compound & symmetry & method & result \\
\hline
Ni$_{3}$ScF$_{15}$ & R32 & r²SCAN & volume 15.2 Å³/atom \\
RbBa$_{5}$Nb$_{2}$Te$_{10}$ (100) surface & I422 & r²SCAN & surface energy 0.29 J/m2 \\